pristine copper (111) substrate, surface Cu atom (bonded to 9 Cu, and to Al of the adsorbate; level with the adsorbate-free surface's top heavy atom; one of 3 alike) beside intact adsorbed AlCl, at a coverage of 1.14/nm² by PBEsol ΔSCF on r²SCAN+rVV10 geometries (remark: its lab check passed, but had no case like this) -> copper 2p3/2 electron binding energy below the Fermi level after calibration against a single experimental peak 933.01 eV, Cu 2p3/2 chemical shift referenced to the substrate's own Cu 2p3/2 line 0.20 eV